{"formula": "aniline/Cu(110) (clean surface)", "case": "coverage 0.93 per nm², intact", "xc": "vdW-DF2", "shortest N-Cu bond length between adsorbate and surface [Å]": 2.23}